Computed values

ZrNbCN [P4/mmm, tetragonal] by SCAN+rVV10 => formation energy from the elements -1.30 eV/atom
Mg2Zn5STe6 [R3m, rhombohedral] by PET-OMat-S (machine-learned potential) => formation energy from the elements -0.59 eV/atom
Pb3ZnSTe3 [R3m, rhombohedral] by GGA-PBEsol => formation energy from the elements -0.34 eV/atom
In3Al3P5N [P3m1] by optB86b-vdW (remark: doubtful: it includes the strain energy of another functional's geometry) => formation energy from the elements -0.37 eV/atom
SrAl2S4 [I422, tetragonal] by PET-MAD-S 1.6 (machine-learned potential) => formation energy from the elements -1.70 eV/atom
Al4NiZn3 [P4/mmm, tetragonal] by GGA-PBEsol => formation energy from the elements -0.13 eV/atom
K2Ti2F4Br3Cl [I4mm, tetragonal] by GGA-PBEsol => formation energy from the elements -2.44 eV/atom
ZnAlBTe4 [I-4, tetragonal] by DFT-LDA => formation energy from the elements -0.14 eV/atom
Sn2Ge2SeS2Te [Pm, monoclinic] by rVV10 => formation energy from the elements -0.35 eV/atom
CsHf2N3 [P-3m1, trigonal] by r2SCAN meta-GGA => formation energy from the elements -1.55 eV/atom
IrCoSi2 [P21] by MACE-MPA-0 (machine-learned potential) => formation energy from the elements -0.60 eV/atom
TiNbC2 [Pmm2, orthorhombic] by HSE06 hybrid DFT => formation energy from the elements -0.19 eV/atom
MgCd2HgSSe3 [Pm, monoclinic] by DFT-LDA => formation energy from the elements -0.67 eV/atom
ordered LaZn1.5Cd0.5 [P-6m2, hexagonal] by HSE06 hybrid DFT => formation energy from the elements -0.36 eV/atom
HgPt3Al8 [Pm-3m, cubic] by DFT-LDA => formation energy from the elements -0.71 eV/atom
YPdAu4 [R3m, rhombohedral] by r²SCAN+SOC => formation energy from the elements -0.58 eV/atom
YTeH [P-6m2, hexagonal] by MS-PBEl => formation energy from the elements -1.21 eV/atom
Y2PbSnO6 [R-3, rhombohedral] by BLYP => formation energy from the elements -2.51 eV/atom
Ti2Fe3S4 [Cm, monoclinic] by PET-OMat-S (machine-learned potential) => formation energy from the elements -0.70 eV/atom
Cu2SnGeAs4 [I-4, tetragonal] by optPBE-vdW => formation energy from the elements 0.01 eV/atom
Ti4Ru [R-3m, rhombohedral] by SCAN (remark: doubtful: it includes the strain energy of another functional's geometry) => formation energy from the elements -0.40 eV/atom
KRb2BiF6 [R3] by SevenNet-l3i5 (machine-learned potential) => formation energy from the elements -2.72 eV/atom
Zr6GaSb [Pm-3, cubic] by HSE06 hybrid DFT (remark: doubtful: it includes the strain energy of another functional's geometry) => formation energy from the elements -0.38 eV/atom
BiGaTe3 [Cmc21] by HSE06+D3(BJ) => formation energy from the elements -0.27 eV/atom
Ta4Pd [Fmmm, orthorhombic] by HSE06 hybrid DFT => formation energy from the elements -0.16 eV/atom
Cs3TaS2Se2 [Fmm2, orthorhombic] by AM05 (remark: doubtful: it includes the strain energy of another functional's geometry) => formation energy from the elements -1.18 eV/atom
Mg2CdZnO4 [R3m, rhombohedral] by GGA-PBEsol => formation energy from the elements -1.97 eV/atom
ordered MoAs0.25P1.75 [P3m1, trigonal] by PET-OMAD-S (machine-learned potential) => formation energy from the elements -0.43 eV/atom
V3Sn [P4/mmm] by AM05 => formation energy from the elements -0.08 eV/atom; vs experiment: V3Sn (cubic, Pm-3n): formation enthalpy -0.173 eV/atom (298 K)
Ag2SbTe [P-6m2] by GGA-PBEsol => formation energy from the elements 0.04 eV/atom
ZrAuInSn [Pmmm, orthorhombic] by MS1 => formation energy from the elements -0.48 eV/atom
PtAuIn [Imma, orthorhombic] by BLYP => formation energy from the elements -0.28 eV/atom